First-principles data

r²SCAN run on KCaScF6 in P-6 finished: average volume per atom = 12.2 Å3/atom
r²SCAN+SOC run on Ga2N in P63mc finished: density of electronic states g(E) within roughly 0.2 eV on either side of the Fermi level = 0.139 states/eV per atom
GGA-PBEsol run on O8PbSi2Sn in Cmmm finished: isotropic aggregate VS = 3.959 km/s, elastic Debye temperature θD = 603.6 K
r²SCAN run on BiCl6KMg in P312 (remark: doubtful) finished: direction-averaged hole mass mh (harmonic mean) = 7.316 m0
GGA-PBEsol run on O4Pb3 in Pbam, uniaxial [010] strain of +3% finished: static dielectric constant = 28.4; vs observed: unstrained O4Pb3 (P42/mbc): static permittivity 17.8 (at 400 MHz)
PET-MAD-S 1.6 (machine-learned potential) run on AgIO2Sr2 in R-3m, using the Sr2AgO2Br cell parameters finished: lowest ω_opt(Γ) (< 0 if imaginary) = 57.73 cm-1
r²SCAN run on MgPbSe4SnZn in P2/m, using the MgZnPbSnS4 cell parameters finished: density of electronic states g(E) within roughly 0.2 eV on either side of the Fermi level = 0.052 states/eV per atom
LDA run on Al2GaN2P in Cm, +2.4% (100) biaxial strain, out-of-plane dimension fixed finished: calculated minimum direct band gap = 0.336 eV
r²SCAN+rVV10 run on H2TeTi in R-3m, using the HfTeH2 cell parameters finished: density of electronic states g(E) within roughly 0.2 eV on either side of the Fermi level = 0.170 states/eV per atom
LDA run on AsIrLaO in P4/nmm finished: E_form = -2.04 eV per atom
PET-OMat-S (machine-learned potential) run on TaAuPtNi in I-4m2 finished: average volume per atom = 15.3 Å3/atom
r²SCAN run on InMgSc2 in P4/mmm (remark: without LO-TO splitting) finished: highest phonon wavenumber at q = 0 (without LO–TO splitting) = 270 cm-1
r²SCAN run on MgCd2Se3 in Cmc21, +2% biaxial strain in the (001) plane, other dimensions held finished: calculated band gap = 1.68 eV
GGA-PBEsol run on NbNi2O7P in Cm (remark: not the ground state) finished: magnetic moment = 0.36 Bohr magnetons per atom
r²SCAN run on O2PbSr in Pmmn finished: theoretical density = 6.273 g/cm³, avg. NN distance rNN = 2.192 angstrom, lattice constant a = 3.742 angstrom, cell length b = 6.179 angstrom, c-axis lattice parameter = 7.484 angstrom, mean distance between the lead site and the 2 closest atoms = 2.081 angstrom
PBE0 run on BrCl in Cmcm, (100) plane strained biaxially by +0.5% finished: calculated minimum direct band gap = 4.029 eV